Fe₃GdO₆ (Pnma, #62) | hybrid DFT (HSE06) | calculated band gap with spin-orbit coupling 2.74 eV
GeSiBr (P3̄m1, #164), temperature: 300, bands: hse06, carriers: electrons, doping: 19 | derived from HSE06 and from r²SCAN's bands fitted to HSE06's (with spin-orbit coupling) | calculated band gap with spin-orbit coupling 1.55 eV
pyrite-type germanium oxide, temperature: 300, bands: hse06, carriers: electrons, doping: 19 | derived from HSE06 and from r²SCAN's bands fitted to HSE06's (with spin-orbit coupling) | calculated band gap with spin-orbit coupling 3.05 eV [experiment: GeO2 (amorphous): optical gap = 5.63 eV]
Sn₅CuIr₄WSc₄Li₅ (I4̄, #82) | r²SCANh | calculated band gap with spin-orbit coupling 1.24 eV | density 9.32 g/cm³ | energy above competing phases -18 meV/atom